At the RPBE level, Ti at the bcc Mo Σ5 (310)[001] symmetric tilt GB (solute coverage of one atom per 0.78 nm²) (remark: only its sign in r2SCAN was checked against measurements) shows a Rice-Wang change in work of separation per solute atom, solute at its most stable site on either fracture surface (negative if embrittling) of -0.40 eV. At the RPBE level, N at the Σ5 (210)[001] symmetric tilt grain boundary in fcc Cu (one solute atom per 0.86 nm²) (remark: only its sign in r2SCAN was checked against measurements) shows an effect of solute on work of separation, per solute atom, Rice-Wang (positive = cohesion-enhancing, negative = embrittling), without solute rearrangement to other surface sites of -0.44 eV.